{"compound": "HfSiC2", "space_group": "P63mc", "method": "DFT (LDA)", "remark": "doubtful: it includes the strain energy of another functional's geometry", "ΔH_f [eV/atom]": -0.04}
{"compound": "ReRu₃", "space_group": "P6₃/mmc", "method": "SevenNet-0 (machine-learned potential)", "ΔH_f [eV/atom]": -0.10}
{"compound": "ordered Sn₀.₀₅Ge₀.₀₅Si₀.₉", "space_group": "Cm", "method": "DFT-r2SCAN", "ΔH_f [eV/atom]": 0.05}
{"compound": "tetragonal LaC₂", "method": "WC", "remark": "doubtful: it includes the strain energy of another functional's geometry", "ΔH_f [eV/atom]": -0.16, "observed": "formation enthalpy -17 kcal/mol, or -0.246 eV/atom (298 K)"}
{"compound": "alpha-PbO", "space_group": "P4/nmm", "method": "SevenNet-l3i5 (machine-learned potential)", "remark": "doubtful: it includes the strain energy of another functional's geometry", "ΔH_f [eV/atom]": -1.12, "observed": "formation enthalpy -217.3 kJ/mol (litharge, 298 K)"}
{"compound": "ordered Ba₀.₅Sr₀.₅NbO₃", "space_group": "P4/mmm", "method": "SevenNet-0 (machine-learned potential)", "ΔH_f [eV/atom]": -2.80}
{"compound": "ordered Cd₀.₆Hg₀.₂Mg₀.₂Se", "space_group": "Cm", "method": "DFT-r2SCAN", "ΔH_f [eV/atom]": -0.80}
{"compound": "Ta₂W₂Mo", "space_group": "I4mm", "method": "DFT-PBE", "ΔH_f [eV/atom]": -0.13}